Computed values

Formula & Space group & Method & Modulus of rigidity (Hill average) [GPa] & VRH-averaged elastic modulus E [GPa] & Elastic stiffness constant C$_{11}$ [GPa] & Elastic stiffness constant C$_{12}$ [GPa] & Elastic stiffness constant C$_{13}$ [GPa] & Elastic stiffness constant C$_{33}$ [GPa] \\
\hline
Co$_{4}$FeVS$_{8}$ & R3m, #160 & PET-OMat-S (machine-learned potential) & 55.25 & 140.3 & 178.8 & 64.96 & 63.96 & 169.8 \\
YbAg2P2 & P-3m1 & MACE-MPA-0 (machine-learned potential) & 26.85 & 71.43 & 105.2 & 55.90 & 48.55 & 115.0 \\